Computed values

At the r2SCAN level, tetragonal ZrS (zirconium monosulfide) (P4/nmm, #129) shows a mean CLTE (1000 K) of 13.3 10⁻⁶/K.